First-principles data

ωB97X-D3(BJ) gives the gas-phase abstraction Cu(acac)2 + O → Cu(CH3C(O)CHC(CH2)O)(acac) + OH (acac: acetylacetonate) a reaction entropy at 298 K and 1 bar of 28.5 J/(mol K) and a zero-point contribution to the reaction enthalpy of -12.7 kJ/mol. r²SCAN+rVV10 gives the etch step XeF2(g) → F (on 1 Zn) + XeF (on 1 S) (XeF2 breaking its Xe-F bond) on adsorbate-free zinc-blende ZnS(110) surface (1.22 nm² slab cell) a zero-point correction to the activation barrier (from the adsorbed state) of -0.02 eV, a zero-point correction to the transition-state energy (relative to the separated reactants) of 0.00 eV, a zero-point correction to the adsorption energy before reaction of 0.01 eV and a zero-point correction to the reaction energy (from the separated reactants to the product) of 0.01 eV. RPBE on r²SCAN geometries gives Hf diffusing by the vacancy mechanism in NTa2 (No. 162) (Ta-site substitutional–vacancy pair, vacancy also on the Ta site) (remark: the same calculation in r2SCAN missed its lab check) an activation energy of diffusion at a fixed vacancy concentration of 3.47 eV. r²SCAN predicts that rock-salt GaN co-doped with 12.5 at.% Li and 25 at.% Si (cation basis) (fully relaxed, single Ga30Si12Li6N48 SQS) (remark: the same calculation in r2SCAN+rVV10 missed its lab check) has an energy relative to the wurtzite phase of 724.1 meV per formula unit. r²SCAN gives an O atom (bonded to 1 In and 2 Ga; to 2 In and 1 Ga without the defect; 1.89 Å from the defect) at an O vacancy (charge 0; the missing O was bonded to 3 Ga; nearest metals Ga at 1.5 Å, Ga at 1.6 Å, Ga at 2.6 Å, In at 3.1 Å and Ga at 3.4 Å) in amorphous In-Ga oxide (In:Ga = 1:2) (remark: not checked against measurements; a learned potential made the glass; with the core hole its sign may differ) an initial-state O 1s binding-energy shift (relative to its element's mean in the defect-free film) of -0.55 eV and an initial-state O 1s binding-energy shift (relative to the same atom without the defect) of -0.27 eV. harmonic transition-state theory on optB88-vdW//rev-vdW-DF2 predicts that Al(C2H5)Cl(ads) → Al(C2H5)(ads) + Cl(ads) on Al-terminated Ni2Al3(10-11) (remark: the same calculation in rev-vdW-DF2 missed its lab check on barriers) has a log10 of the forward rate constant in s⁻¹ (200 °C) of 12.0, a log10 of the forward rate constant in s⁻¹ (300 °C) of 12.0, a log10 of the forward rate constant in s⁻¹ (400 °C) of 12.1 and a log10 of the backward rate constant in s⁻¹ (300 °C, per site at unit coverages) of 8.0. r²SCAN on r²SCAN+rVV10 geometries gives a C atom (bonded to 3 H and N; 5.4 Å above the adsorbate-free surface's top heavy atom; one of 4 alike) of intact adsorbed HfCp(NMe2)3 on hydroxylated (001) face of anatase-phase TiO2 bearing 4.7 terminal OH groups per square nanometer (0.78 nm⁻² coverage) (remark: the real surface's full reconstruction is left out; at best metastable, as a reacted form is lower) a Bader charge of C (ground state) of 0.38 e, a Bader charge of C (with the core hole, counting its charge) of -0.75 e, an adsorbate's gain of Bader electrons with the core hole (which overstates the charge transfer) of 0.11 and a range of the initial-state C 1s shifts over the like atoms (highest less lowest) of 0.27 eV. rev-vdW-DF2 gives CH3CH(CH2)N adsorbed on Co/Si-terminated CoSi2(110) a shortest bond from adsorbate C to surface Si of 1.98 Å, a shortest bond from adsorbate C to surface Co of 2.26 Å, a shortest bond from adsorbate H to surface Co of 1.77 Å, a shortest bond from adsorbate N to surface Si of 1.77 Å, a C-H bond length within the adsorbate of 1.17 Å and a longest C-C bond length within the adsorbate of 1.55 Å. harmonic transition-state theory on r²SCAN+rVV10//rev-vdW-DF2 predicts that the reaction Ru(cymene)(tmm)* → Ru(cyclo[C(CH(CH3)2)CHCHC(CH2)CHCH])(tmm)* + H* on Ru(0001) precovered with 7.5 NH per nm² (1.59 nm² cell, cymene: p-cymene, tmm: trimethylenemethane) (remark: the same calculation in rev-vdW-DF2 missed its lab check on clean surfaces' barriers; the layer has a lower arrangement that the search missed; any barrier to entering the layer is left out; may be too fast, as any rise to the separated fragments isn't counted) has a log10 of the reaction probability per collision from the gas (300 °C, if the layer doesn't block it) of 0.0. r²SCAN-D4//rev-vdW-DF2 gives solid Zr(C8H14NO2)2(NEt2)2 (C8H14NO2 has SMILES COCCN=C(C)C=C(C)[O-]) (molecular crystal, space group P21/c, 4 formula units per primitive cell) (remark: the same calculation in rev-vdW-DF2 missed its lab check on differences between like compounds) a static sublimation energy (no vibrations) of 138.3 kJ/mol, a sublimation enthalpy at 298 K (estimated as the static energy minus 2RT) of 133.4 kJ/mol and a D4 dispersion part of the static sublimation energy of 98.7 kJ/mol. optB88-vdW on rev-vdW-DF2 geometries gives an ordered monolayer of the amine C18H39N (R-NH2 → RNH2*, R = octadecyl) on Ni(111) (clean surface) (packing density 4.81 molecules/nm², 1 per supercell) (remark: not checked against measurements; uncertain by about 0.2 μB) a change in the ferromagnetic slab's spin moment on coating of -0.2 μB per molecule. r²SCAN+rVV10 predicts that a single Cl atom on free-standing graphene with a divacancy whose 4 edge carbons are substituted by O (at the transition state for permeation) (remark: bonds of the sheet break open) has a harmonic wavenumber of the guest with the sheet held still (highest mode) of 419 cm-1, a harmonic wavenumber of the guest with the sheet held still (2nd highest mode) of 211 cm-1 and a harmonic wavenumber of the guest with the sheet held still (3rd highest mode) of 122 cm-1. PBEsol (partly with r²SCAN force constants) + T-matrix and Boltzmann transport predicts that a Co substitutional (Co_Ge) in Ge (1 × 10²⁰ cm⁻³ neutral defects, each with 1 unpaired spin) (remark: the same calculation in r2SCAN missed its lab check; leaves out scattering by the defect's spin or reorientation; from a small supercell, whose images affect the defect strongly; the host's gap nearly or wholly closes in this functional; sensitive to a small gap between the defect's levels) has a mean phonon-defect scattering rate from the force-constant change alone (0.5 THz) of 0.18 ns⁻¹, a mean phonon-defect scattering rate from the force-constant change alone (1 THz) of 3.9 ns⁻¹, a mean phonon-defect scattering rate from the force-constant change alone (1.5 THz) of 60 ns⁻¹, a mean phonon-defect scattering rate from the force-constant change alone (2 THz) of 68 ns⁻¹, a mean phonon-defect scattering rate from the force-constant change alone (3 THz) of 71 ns⁻¹ and a mean phonon-defect scattering rate from the force-constant change alone (4 THz) of 8.3 ns⁻¹. r²SCAN+rVV10 gives the ligand transfer F* + SiHCl(CH3)2 → Cl* + SiHF(CH3)2, which hands Cl to a top Cd atom (originally bonded to 7 F) on CdF2(111) slab (1.50 nm² slab cell) (remark: this method missed its lab check on barriers) an activation barrier (from the adsorbed state) of 0.22 eV, a transition-state energy (relative to the separated reactants) of -0.35 eV and a reverse barrier (from the adsorbed products) of 1.28 eV. DD-r²SCAN + one-dimensional multiphonon theory with HSE06 coupling gives the Sc-Be pair (Sc_Ga–Be_Ga) in GaN (total spin moment of 1 μB in the 0 charge state and 0 μB in the -1 charge state) (remark: from an extrapolated curve; near or past the s-wave limit, so it only shows fast capture; such values missed their lab check badly, and real capture can be far faster) a direct multiphonon capture cross-section at 300 K (hole capture at charge -1) of 3.5e-13 cm². ωB97M-V/SMD//B3LYP-D4 with no outer waters predicts that aqueous [WO(C2HO4)(C2O4)2(H2O)]⁻ (pentagonal bipyramidal, singlet, ligand bound by 5 carboxyl O, protonated at carboxyl O; ligand, in any protonation state: oxalate) has a lowest Wiberg bond order from W to the ligand's carboxyl O of 0.37, a highest Wiberg bond order from W to the ligand's carboxyl O of 0.59, a Wiberg bond order from W to oxo of 1.93 and a Wiberg bond order from W to water of 0.41. HSE06 ΔSCF gives an added F atom (bonded to 1 Si at 1.60 Å; 0.5 Å into the amorphous SiO2 from the interface) at a Si dangling bond (backed by three Si, a centre of the Pb family) with added F (charge 0; 0.1 Å into the Si from the interface) in a stack of SiO2 layer on the (110) surface of silicon (remark: atoms' shifts narrowly missed their lab check; one small model of the interface) a core-level F 1s binding energy (from the valence band maximum of Si, calibrated to one measured line) of 684.48 eV. PBEsol on HSE06 geometries predicts that Ca on Hf's site next to Nb on Hf's site in monoclinic HfO2 (P21/c) (charge -2, spin 1/2, about C1 symmetry, nucleus: Nb with 7 O at 1.95 to 2.27 Å, part of the defect and with the most spin) (remark: transition-metal guests' couplings missed their lab check; much of the isotropic part may be the PAW potential's error; the PAW potential put a test molecule's isotropic part far off; the orbital term is left out, and may be large) has an isotropic ⁹³Nb hyperfine coupling a of -143 MHz. HSE06 on r²SCAN geometries gives an O atom (bonded to 4 In; 2.74 Å from the defect) at interstitial H (charge -1; as a hydroxyl; nearest metals In at 2.6 Å, In at 2.7 Å, In at 2.7 Å, In at 2.7 Å and In at 2.9 Å) in In2O3 (amorphous) (remark: such values missed their lab check; a learned potential made the glass; it may ionize in a larger cell; metals trap two of the electrons, and in HSE06 such forms are almost never as stable as charge +1) a quadrupole coupling C_Q of ¹⁷O of 2.68 MHz. r²SCAN predicts that an In atom (bonded to 6 O; to 5 O without the defect; 2.55 Å from the defect) at interstitial H (charge -1; as a hydroxyl; nearest metals Ga at 2.4 Å, In at 2.5 Å, In at 2.6 Å, Ga at 2.6 Å and Ga at 2.8 Å) in amorphous In-Ga oxide (In:Ga = 1:1) (remark: such values missed their lab check, which had only other elements; a learned potential made the glass; it may ionize in a larger cell; metals trap two of the electrons, and in HSE06 such forms are almost never as stable as charge +1; includes a lasting rearrangement of the glass) has a quadrupole coupling C_Q of ¹¹⁵In of 166 MHz and a field-gradient asymmetry η of 0.30. r²SCAN molecular dynamics gives the recoil ejection of Ga from the surface of adsorbate-free GaSb(110) (1.58 nm² slab at 0 K, Ga launched at 5.505 eV along the outward normal from 0.77 Å below the top atom, 3 bonds to substrate Sb, single run) a magnetic moment within the Ga's atomic spheres (at 121.84 fs) of 0.00 μB, a magnetic moment within the Ga's atomic spheres (at 143.61 fs) of 0.00 μB, a magnetic moment within the Ga's atomic spheres (at 173.87 fs) of 0.11 μB and a magnetic moment within the Ga's atomic spheres (at 208.25 fs) of 0.16 μB. optB86b-vdW on r²SCAN geometries predicts that K diffusing by the vacancy mechanism in CZr (No. 225) (Zr-site substitutional–vacancy pair, vacancy also on the Zr site) (remark: not checked against measurements; a lower path may be missing; activation energies built on it missed their lab check) has a migration barrier (in all three dimensions) of 4.54 eV and a top of the highest hop in which the guest moves (above the lowest guest-vacancy pair) of 4.45 eV. PBEsol predicts that the Σ = 5 (210) symmetric tilt boundary about [001] in fcc copper decorated with substitutional scandium (30-site bicrystal, 3.6 Å wide at its narrowest, GBs every 12 Å, one Sc atom per 0.14 nm² of GB, strained along the GB normal at 0 K with lateral lattice constants fixed, ε = 0 at the pristine bicrystal length, positive = tensile) (remark: not fully relaxed) has a normal stress (at 21% strain) of 8.7 GPa. ωB97M-V//ωB97X-D3(BJ) gives the gas-phase ligand substitution of Ta(CH3)3Cl2 with SiH3N(CH3)2, giving Ta(N(CH3)2)(CH3)2Cl2 and releasing SiH3CH3 (remark: not checked against measurements) an activation enthalpy at 298 K (from separated reactants, singlet path) of 79.9 kJ/mol. optB86b-vdW on r²SCAN geometries gives Ni solute in Ag (No. 225) (remark: the same calculation in r2SCAN missed its lab check on differences between solutes) an equilibrium activation energy of diffusion by vacancies, from its most stable site of 1.91 eV. PW6B95-D3(BJ)//ωB97X-D3(BJ) gives the gas-phase RuHCl3···BH3 adduct formed prior to ligand exchange to RuH2Cl2 and BH2Cl (total electron spin 0) (remark: not checked against measurements; a ground state's spin is unsure) an enthalpy at 298 K relative to the separated reactants of -64.6 kJ/mol. optB88-vdW//rev-vdW-DF2 gives the reaction W((CH3)3CN)2(N(CH3)2)2(g) + BH3(g) → W(s) + BH2N(CH3)2(g) + HN(CH3)2(g) + 3 C2H4(g) + 2 HCN(g) + 2 H2(g) (remark: this method missed its lab check, putting depositions too far uphill) an electronic reaction energy of 5.54 eV, a reaction free energy with each gas at 1 bar (200 °C) of -0.16 eV, a reaction free energy with each gas at 1 bar (300 °C) of -1.19 eV and a reaction free energy with each gas at 1 bar (400 °C) of -2.23 eV. r²SCAN+rVV10//rev-vdW-DF2 predicts that the CH3CH2CH3* → CH3CHCH3* + H* step on a θ-CuAl2(101) slab with mixed Al/Cu termination (remark: not checked against measurements) has a reaction energy (each species adsorbed separately) of -0.02 eV. HSE06 gives interstitial H near the interface of SiO2 on relaxed Si0.75Ge0.25(001) (8.6 Å into the Si0.75Ge0.25 from interface 1, 2 Si neighbours at charge +1, 1 Si at charge -1) (remark: one site in one model; its depth differs with its charge; this method missed its lab check) a transition level above valence band of Si0.75Ge0.25 (+1/-1) of 0.52 eV, a transition level below conduction band of Si0.75Ge0.25 (+1/-1) of 0.49 eV, a transition level above valence band of amorphous SiO2 (+1/-1) of 4.68 eV and a transition level below conduction band of amorphous SiO2 (+1/-1) of 2.79 eV. r²SCAN+rVV10 predicts that polar orthorhombic (Pca21) HfO2 with Ca on 3.12% of the cation sites and W on 3.12% of the cation sites (stress-free, one quasi-random Hf30CaWO64 cell) (remark: not checked against measurements) has a computed band gap (counting any defect levels) of 2.78 eV. LAK on r²SCAN geometries gives an O atom (bonded to 3 Ga; 3.84 Å from the defect) at interstitial H (charge +1; as a hydroxyl; nearest metals Ga at 2.4 Å, Ga at 2.4 Å, Ga at 2.8 Å, Ga at 3.0 Å and Ga at 3.3 Å) in amorphous Ga2O3 (remark: such values missed their lab check; a learned potential made the glass) a quadrupole coupling C_Q of ¹⁷O of 5.13 MHz. LAK with a full core hole on r²SCAN geometries predicts that an O atom (neighbours Ga at 1.83 Å (which has 4 O), Ga at 1.86 Å (4 O), Zn at 2.03 Å (4 O)) in amorphous Ga-Zn oxide (Ga:Zn = 1:1) (defect-free, quenched sample 6, 1 eV broadening, energy scale calibrated to ZnO's measured peak) (remark: such values missed their lab check; a learned potential made the glass) has an onset of the O K-edge absorption (where the cross-section reaches 0.25 Mb) of 532.25 eV, a centroid of the O K-edge absorption (over 528 to 548 eV) of 538.82 eV, a peak energy of the O K-edge absorption (1st of 5 peaks) of 533.8 eV, a peak energy of the O K-edge absorption (2nd of 5 peaks) of 536.0 eV, a peak energy of the O K-edge absorption (3rd of 5 peaks) of 539.0 eV and a peak energy of the O K-edge absorption (4th of 5 peaks) of 541.3 eV.